Simulation summary

amorphous InGaZnO4 of low density (5.24 g/cm³), In atom (bonded to 5 O; 3.23 Å from the defect) at an O vacancy (charge +2; the missing O was bonded to 1 In, 1 Ga and 1 Zn; nearest metals Ga at 2.1 Å, In at 2.4 Å, Zn at 2.4 Å, Zn at 2.8 Å and In at 3.2 Å) | HSE06 on r²SCAN geometries (remark: such values missed their lab check, which had only other elements; a learned potential made the glass) | quadrupole coupling C_Q of ¹¹⁵In: -216 MHz